Compound, System, Method, Remark, Ionisation energy [eV]
InGaTe2, "freestanding sheet, bilayer, 180° twist, Te on top of Ga", PBE+D4, doubtful, 4.88
WSTe, sheet, PBE, doubtful, 4.24
MoTe2, freestanding sheet, HSE06, -, 5.21
BeSiCS, freestanding sheet, PBE+D3, doubtful, 4.87
InGaO2, freestanding sheet, PBE+D3(BJ), doubtful, 7.36
Bi2Se2Te, "sheet, two layers, parallel, Se over Bi", PBE+D3(BJ), -, 5.53
BiInSeTe2, freestanding sheet, PBEsol+D3, doubtful, 5.49
CdSc2Se4, "sheet, two layers, turned 180°, Se over Sc", PBEsol, doubtful, 5.31
ZrS2, "sheet, two layers, parallel, S over Zr", LDA, -, 6.45
InSe, sheet, r2SCAN+rVV10, -, 6.27
GeScSbSe4, "freestanding sheet, bilayer, parallel stacking, Se over Sc", LDA, doubtful, 5.18
SnSe2, "sheet, two layers, parallel, Se over Se", rev-vdW-DF2, -, 6.10
MoS2, "freestanding sheet, parallel-stacked bilayer with S in the hollow position", rev-vdW-DF2, doubtful, 5.55
GaS, sheet, revPBE+D3(BJ), -, 6.04
ScBiSe2Te, "freestanding sheet, bilayer, 180° twist, Te on top of Sc", PBE+D3(BJ), doubtful, 6.17
Bi2SeTe2, "freestanding sheet, bilayer, parallel stacking, Te over Se", r2SCAN+D3(BJ), doubtful, 6.01
Sb2SeTe2, "sheet, two layers, parallel, Se over Sb", PBE+D3(BJ), doubtful, 4.42
SnS2, "sheet, two layers, turned 180°, S over Sn", revPBE+D3, -, 6.66
Sb2SSeTe, freestanding sheet, PBE+D3, doubtful, 5.84
InGaSe2, "freestanding sheet, bilayer, 180° twist, Se on top of In", HSEsol, doubtful, 6.25
Cd2AsI, "freestanding sheet, bilayer, parallel stacking, I over As", revPBE+D3(BJ)+SOC, doubtful, 3.90
Bi2Te3, "sheet, two layers, parallel, Te over Te", r2SCAN+rVV10, -, 5.49
MoSSe, "sheet, two layers, parallel, Se over S", PBEsol, doubtful, 6.09
In2SeS, freestanding sheet, LDA, doubtful, 6.47